DFT results

Within transition-state theory with Eckart tunneling on PW6B95-D3(BJ)//ωB97X-D3(BJ), the gas-phase reaction SiH2IN(CH3)2 + HI → SiHI2N(CH3)2 + H2 (remark: the same calculation in ωB97M-V missed its lab check on rates) is found to have a log10 of the rate constant in cm³ molecule⁻¹ s⁻¹ (100 °C, high-pressure limit) of -30.2, a log10 of the rate constant in cm³ molecule⁻¹ s⁻¹ (200 °C, high-pressure limit) of -26.5, a log10 of the rate constant in cm³ molecule⁻¹ s⁻¹ (300 °C, high-pressure limit) of -24.1 and a log10 of the rate constant in cm³ molecule⁻¹ s⁻¹ (400 °C, high-pressure limit) of -22.4.

the Si-O bond of Si(OH)3-OB(OH)2 (model cluster of borosilicate glass) cleaved in water by two HF units (microsolvated by 3 additional H2O, c(preassociated etchant) = 1 mol/L, associative path) was studied in r2SCAN-D4/SMD//B3LYP-D4 (remark: this method missed its lab check), where its Gibbs energy barrier at 25 °C (largest rise from the reactants or any minimum reached first) equals 46.6 kJ/mol and its log10 of the Eyring rate per bond in s⁻¹ (25 °C, 1 mol/L of preassociated etchant) equals 4.6.